1. TaNbN (Cm, monoclinic): DFT-PBEsol formation energy -1.09 eV/atom